Q: What does Stillinger-Weber (force field) give for Hg3CdTe4 (Pmn2_1)?
A: The bulk modulus is 42 GPa.

Task: estimate the r2SCAN meta-GGA result for CoFe7 (P-6m2).
Answer: bulk modulus 319 GPa

Q: What does DFT (PBEsol) give for Bi2InS4I (C2/m)?
A: The bulk modulus is 26 GPa.

Q: What does DFT (PBEsol) give for ScCuIn (P63/mmc)?
A: The bulk modulus is 90 GPa.

Q: What does DFT (PBEsol) give for YCaO2Cl (C2/m)?
A: The bulk modulus is 63 GPa.

Task: estimate the MEAM (force field) result for Y3Mg2 (P4/mmm).
Answer: bulk modulus 45 GPa

Q: What does r2SCAN meta-GGA give for Zn3Pd2Ni (P4/mmm)?
A: The bulk modulus is 163 GPa.

Q: What does DFT (PBEsol) give for BaSbAs (P2_1/m)?
A: The bulk modulus is 25 GPa.

Task: estimate the PET-OMat-S (machine-learned potential) result for ZnBeS2 (Cm).
Answer: bulk modulus 79 GPa

Q: What does MACE-MPA-0 (machine-learned potential) give for Pb3STe2 (C2/m)?
A: The bulk modulus is 41 GPa.

Task: estimate the MACE-MPA-0 (machine-learned potential) result for Ni5Pd4CoFe (Cm).
Answer: bulk modulus 186 GPa

Q: What does DFT (PBEsol) give for Ga2CuPS2 (I-4m2)?
A: The bulk modulus is 86 GPa.